Simulation summary

single-atom Pd adsorbate on free-standing penta-PdS2 monolayer by r2SCAN+rVV10 -> favoured charge state q for EF in the middle of the gap 0.00 e
RuF3 on the Al-terminated (100) surface of RuAl precovered with 4.7 I/nm², surface cell area 1.07 nm² by rev-vdW-DF2 -> q_Bader(ads) -2.32 e, adsorption-induced work function change 0.17 eV, wavenumber of the stiffest harmonic adsorbate mode 465 cm^-1
AlN (10-10) facet with one Al–NH2 bond per top Al and one N–H bond per top N, reaction N-AlMe(OiPr)* + N → N-Al(OiPr)(CH2)* + NH (hydrogen abstraction by a radical; following N-H* + AlMe2(OiPr) → N-AlMe(OiPr)* + CH4; the grafted Al is bonded to one N and one NH2 of the surface), 0.93 nm² supercell by transition-state theory on r2SCAN+rVV10 (remark: not checked against measurements; the products lie above the transition state) -> log10 of the barrier-crossing rate in s⁻¹ per vacant site from the gas phase at 100 °C and 1 Torr -1.1, log10 of the barrier-crossing rate in s⁻¹ per vacant site from the gas phase at 200 °C and 1 Torr 0.2, log10 of the barrier-crossing rate in s⁻¹ per vacant site from the gas phase at 300 °C and 1 Torr 1.0, log10 of the barrier-crossing rate in s⁻¹ per vacant site from the gas phase at 400 °C and 1 Torr 1.6, log10 of the first-order rate constant in s⁻¹ for barrier crossing from the adsorbed state at 100 °C 4.4, log10 of the first-order rate constant in s⁻¹ for barrier crossing from the adsorbed state at 200 °C 6.2
dissociation of Rh(CH3CH(CH2)CH3)F2* into RhF2* and CH3CH(CH2)CH3* on Al/Rh-terminated RhAl(110) by rev-vdW-DF2 (remark: this method puts whole depositions too far uphill) -> energy change of the surface reaction, each species adsorbed on its own 0.33 eV
Pb substituting for Cu at the Σ5 (310)[001] symmetric tilt grain boundary in fcc Cu, one Pb atom per 0.20 nm² of boundary, pulled along its normal at 0 K with the lateral lattice held, 40-site bicrystal 3.6 Å across at its narrowest with boundaries 12 Å apart, strain counted from the clean bicrystal's length, tension positive by DFT-PBEsol -> normal stress at 0% strain -7.2 GPa, normal stress at 3% strain -1.4 GPa, normal stress at 6% strain 3.5 GPa, normal stress at 9% strain 7.3 GPa, normal stress at 12% strain 10.0 GPa, normal stress at 15% strain 11.9 GPa
Cl_i in amorphous InGaZnO4 with a low mass density of 4.75 g/cm³, site average, EF at the conduction-band edge, referenced to ½Cl2 by HISS (remark: a learned potential made the glass; not checked against measurements) -> formation energy of the defect in the -1 charge state -2.28 eV
(111) intrinsic stacking fault in a random fcc Al0.833Zn0.167 alloy, unsegregated by PBEsol on r2SCAN geometries (remark: the same calculation in r2SCAN missed its lab check) -> stacking fault energy 152 mJ/m²
Nb substituting for W adjacent to V_Se in free-standing monolayer 2H-WSe2 by rev-vdW-DF2 (remark: a carrier spreads over the cell; a lower bound, as the guest's own compounds aren't counted; not checked against measurements) -> E^f(q = 0) at the W-rich limit, Nb chemical potential set by bulk bcc Nb 1.10 eV, E^f(q = 0) at the Se-rich limit, Nb chemical potential set by bulk bcc Nb 0.36 eV
Pbcn HfO2 (100) slab in vacuum (2 cation layers), indexing cell: 4.9 × 5.7 × 5.2 Å, adsorbates: none by one-shot HSE06 on r2SCAN+rVV10 orbitals and geometries (remark: not checked against measurements; the film left that phase as it relaxed, and what it became depends on the search) -> surface excess energy per unit area relative to the parent crystal, averaged over both sides 1.248 J/m2, ΔE_tot w.r.t. the bulk P21/c phase 1222.7 meV per cation
Si DB backed by three O atoms near the Si0.75Ge0.25(001)/SiO2 interface, Si0.75Ge0.25 strained to Si, 3.6 Å into the amorphous SiO2 from interface 2, total charge 0, reaction: Si-F + H2O → Si-OH + HF by DFT-r2SCAN (remark: one path at one site in one model; the products have a lower arrangement; not checked against measurements) -> energy of the transition state relative to the final state 0.65 eV, reaction energy, ΔE 0.63 eV
silanol-terminated SiO2 (α-cristobalite, (101) face) with 4.9 single ≡Si–OH sites per nm², surface O atom (bonded to Si, and to Si of the adsorbate; 0.1 Å above the adsorbate-free surface's top heavy atom) beside the adsorbed product of the step O-SiMe2(NMe2)* + H2O → O-SiMe(NMe2)(OH)* + CH4 (earlier: SiMe2(NMe2)2 binds at O-H and loses NMe2 as HNMe2), surface concentration Γ = 0.61 nm⁻² by r2SCAN ΔSCF on r2SCAN+rVV10 geometries (remark: its lab check passed, but had no case like this; the product may have lower forms) -> oxygen 1s ionisation energy referred to the adsorbate-free surface's vacuum level after calibration against a single measured line 537.79 eV, XPS chemical shift of O 1s from the substrate component -0.19 eV, initial-state contribution to the O 1s core-level shift relative to the substrate peak -0.21 eV, O 1s XPS shift due to final-state effects, measured from the substrate's own peak 0.02 eV
a-Ga-Zn-O (cation ratio Ga:Zn = 1:1), Zn atom (neighbours O at 1.89, 1.90, 1.95 and 2.34 Å; nearest metal Zn at 3.05 Å; 4.89 Å from the defect) at an O vacancy (charge +1; the missing O was bonded to 2 Ga and 2 Zn; nearest metals Zn at 1.9 Å, Ga at 2.0 Å, Ga at 2.5 Å, Zn at 2.6 Å and Zn at 3.1 Å) by LAK on r2SCAN geometries (remark: not checked against measurements; a learned potential made the glass; the isotropic part lacks core polarization; this form is never the stable one in HSE06) -> ⁶⁷Zn Fermi contact coupling constant 12.3 MHz, smallest-magnitude principal value of the ⁶⁷Zn hyperfine tensor 11.5 MHz, principal value of A(⁶⁷Zn) with the second-largest magnitude 11.8 MHz, ⁶⁷Zn hyperfine principal value (largest in magnitude) 13.5 MHz
Zn and Si co-doped wurtzite GaN (25% and 25% of cation sites, respectively), cell and ions relaxed to zero stress, one Ga24Zn12Si12N48 SQS cell, single ferroelectric domain by DFT-HSE06 (remark: not checked against measurements) -> elastic stiffness coefficient c11 (Voigt notation) 354 GPa, elastic stiffness coefficient c12 (Voigt notation) 130 GPa, elastic stiffness coefficient c13 (Voigt notation) 101 GPa, elastic stiffness coefficient c33 (Voigt notation) 395 GPa, elastic stiffness coefficient c44 (Voigt notation) 99 GPa
a free-standing (010) film of 10 cation layers cut from β (C2/m) Ga2O3, indexed on a 12.2 × 3.0 × 5.8 Å cell, with 3 HF taken up on each face per 69 Å² cell by r2SCAN+rVV10 (remark: not checked against measurements; sensitive to the arrangement of H) -> unsigned vacuum potential jump ΔV_vac between opposite faces 0.00 eV
H loss from cyclo[CH(O)CHCH2CHCHCH]* to the surface, giving cyclo[CCH(O)CHCHCHCH2]* + H*, on Rh(211) by optB88-vdW//rev-vdW-DF2 (remark: not checked against measurements) -> energy change of the surface reaction, each species adsorbed on its own -0.18 eV
F-covered amorphous Al2O3 (7.2 F atoms/nm²), reaction Al* + 3 F* + 3 HI(g) → Al vacancy + AlI3(g) + 3 HF(g) at a top Al atom (originally bonded to 2 O and 2 F), 1.11 nm² surface cell by ωB97M-V//r2SCAN+rVV10 (remark: r2SCAN+rVV10 missed its lab check on which materials etch; one patch of a glass that a learned potential made; the surface is metastable, as it has a lower form) -> ΔE_rxn per atom removed (overall reaction) 4.12 eV
germanium substituting for gallium at the 180-degree domain wall on (10-10) in wurtzite GaN, zigzag inversion domain wall IDB*, defect charge +1, one defect in every 99 Å² of wall plane, wall held planar throughout its motion by HSE06 on r2SCAN+rVV10 geometries (remark: not checked against measurements) -> DW migration barrier, defect-free, same wall area 3.425 eV
gas-phase dissociative electron attachment e⁻ + PGMEA → CH3OCH2CHCH3⁻ (as loosely held pieces) + OAc, parent molecule: 1-methoxy-2-propyl acetate by B2GP-PLYP-D3(BJ)//ωB97X-D3(BJ) (remark: not checked against measurements) -> thermochemical onset at 0 K 2.61 eV
near-interface V_O for SiO2 on the polar c-plane faces of 4H-SiC, 0.4 Å into the amorphous SiO2 from interface 2, the C face, (000-1), of 4H-SiC against SiO2, total charge 0, reaction: Si-C + H2 → Si-H + H-C by r2SCAN + transition-state theory with a kT/h prefactor (remark: one path at one site in one model; not checked against measurements) -> order of magnitude, log10(k/s⁻¹), of the forward rate with zero-point vibrational energy correction at 125 °C 3.0, order of magnitude, log10(k/s⁻¹), of the forward rate with zero-point vibrational energy correction at 400 °C 7.3, log10(k_reverse [s⁻¹]) at 125 °C, incl. ZPE -19.7, log10(k_reverse [s⁻¹]) at 400 °C, incl. ZPE -6.1
bulk YF3 [Pnma], etch reaction YF3(s) + 3 H2(g) → YH3(g) + 3 HF(g) by rev-vdW-DF2//r2SCAN+rVV10 (remark: only r2SCAN+rVV10 has a lab check's verdict) -> ΔE_rxn per atom removed (overall reaction) 11.52 eV
the reaction CH3C(CH2)C(CH2)CH2* → CH2C(CH2)C(CH2)CH2* + H* on Ru/Si-terminated CsCl-type RuSi(110) by r2SCAN+rVV10//rev-vdW-DF2 (remark: the same calculation in rev-vdW-DF2 missed its lab check) -> Ea from the adsorbed reactant 1.05 eV
isolated slab with 6 metal-atom layers built from bulk P21/c ZrO2 in the (100) orientation, adsorbate density 2 HF/28 Å² on each face by r2SCAN+rVV10 (remark: not checked against measurements) -> Δd_1,2/d_bulk (cation layers counted from the surface, average of both surfaces) 0.2 %, Δd_2,3/d_bulk (cation layers counted from the surface, average of both surfaces) 0.0 %, Δd_3,4/d_bulk (cation layers counted from the surface, average of both surfaces) 0.0 %
zincblende Ga0.75Sc0.25N with 33.3% Al cation substitution, no applied stress, one SQS realization with cell contents Ga20Al16Sc12N48 by DFT (LDA) -> a-axis lattice constant 4.505 Å
TiO2 in the rutile structure with O partially replaced by N and F (1 and 1, respectively, in 16 formula units), lowest arrangement found, stress-free, space group Fmm2 by r2SCAN+rVV10 (remark: not checked against measurements) -> maximum F displacement from the ideal position 0.01 Å